At the r2SCAN with spin–orbit coupling level, holes in Bi2MgO4 [C2/m] shows a Seebeck coefficient at 900 K (doping 1e+18 per cm³) of 807 μV/K, a Seebeck coefficient at 900 K (doping 1e+19 per cm³) of 609 μV/K, a Seebeck coefficient at 900 K (doping 1e+20 per cm³) of 412 μV/K and a Seebeck coefficient at 900 K (doping 1e+21 per cm³) of 225 μV/K.
According to r²SCAN, Ca3Ta2O8 [I41/a] has a formation energy of -3.31 eV/atom.